Computed values

SnSi7 (tin silicide) (Pm) by DFT (PBE) => mean distance from the Sn site to its 4 nearest neighbours 2.558 Å